First-principles data

1. interstitial O at the coincidence interface of C54 TiSi2(001) with bcc Ta(110), most stable site, one solute atom per 1.18 nm², matched at 6:15 surface cells, rotated by 10.7°, Ta strained by 1.6% and 0.2%, with a the shortest axis and c the longest: DFT (r2SCAN) (remark: an idealized interface, with no sites tried inside the Ta) r_min(O–Ta) measured from the solute 2.03 Å, r_min(O–Ti) measured from the solute 2.36 Å, O solute charge from Bader analysis -1.42 e, Voronoi polyhedral volume of the O solute atom 10.5 Å^3
2. Ir [Fm-3m], free-standing 0.95 nm thick (110) film, 7 atomic layers, 300 K, current along [1-10]: PBEsol + non-self-consistent spin-orbit coupling on rescaled r2SCAN geometries (remark: not checked against measurements) ballistic conductance per width G/W at -0.2 eV relative to the Fermi level 17.0 G₀/nm, ballistic conductance per width G/W at -0.1 eV relative to the Fermi level 17.6 G₀/nm, ballistic conductance per width G/W at +0.1 eV relative to the Fermi level 15.9 G₀/nm, ballistic conductance per width G/W at +0.2 eV relative to the Fermi level 15.4 G₀/nm